Task: estimate the DFT (r2SCAN) result for Au2Sc6CO (space group Fm-3m).
Answer: logarithmic volume derivative of the magnetic moment 2.96 and K 116 GPa

Q: What does DFT (r2SCAN) give for CrMo3Nb4 (space group P4/mmm)?
A: The logarithmic volume derivative of the magnetic moment is 9.80 and the K is 199 GPa.

Q: What does r2SCAN+rVV10 give for MnCuSb2Se5 (space group Cmc21)?
A: The logarithmic volume derivative of the magnetic moment is 0.17 and the K is 25.1 GPa.

Q: What does DFT (r2SCAN) give for Bi2VZr3Hf3 (space group P-62m)?
A: The logarithmic volume derivative of the magnetic moment is 4.02 and the K is 102 GPa.

Task: estimate the DFT (r2SCAN) result for NiRuPt2 (space group Pmmm).
Answer: logarithmic volume derivative of the magnetic moment 5.02 and K 234 GPa

Q: What does r2SCAN+rVV10 give for Y8PtSb3Te4 (space group R-3m)?
A: The logarithmic volume derivative of the magnetic moment is 1.68 and the K is 63.0 GPa.

Task: estimate the DFT (r2SCAN) result for V6PtIn (space group Pm-3).
Answer: logarithmic volume derivative of the magnetic moment 5.52 and K 151 GPa

Q: What does DFT (r2SCAN) give for Sc4CP2 (space group Pbam)?
A: The logarithmic volume derivative of the magnetic moment is 2.51 and the K is 106 GPa.

Task: estimate the DFT (r2SCAN) result for Ca4RhP (space group P4/mmm).
Answer: logarithmic volume derivative of the magnetic moment 0.03 and K 42.5 GPa

Q: What does r2SCAN+U give for Cu2MgMn4(PO4)6 (space group P1)?
A: The logarithmic volume derivative of the magnetic moment is 0.12 and the K is 83.5 GPa.

Task: estimate the DFT (r2SCAN) result for AuCoZr (space group Cmcm).
Answer: logarithmic volume derivative of the magnetic moment 1.65 and K 150 GPa

Task: estimate the DFT (r2SCAN) result for CoEr3Si3 (space group C2/m) (remark: 4f moments left out).
Answer: logarithmic volume derivative of the magnetic moment 1.41 and K 103 GPa

Task: estimate the r2SCAN+U result for Ca2CoPdO5 (space group Cmc21).
Answer: logarithmic volume derivative of the magnetic moment 0.15 and K 104 GPa

Task: estimate the r2SCAN+U result for MoZnO2 (space group R-3m).
Answer: logarithmic volume derivative of the magnetic moment 0.41 and K 103 GPa

Q: What does DFT (r2SCAN) give for GaCu6Mn (space group P-6m2)?
A: The logarithmic volume derivative of the magnetic moment is 0.36 and the K is 143 GPa.

Q: What does r2SCAN+U give for FeNb3P6O24 (space group R3)?
A: The logarithmic volume derivative of the magnetic moment is 0.01 and the K is 66.2 GPa.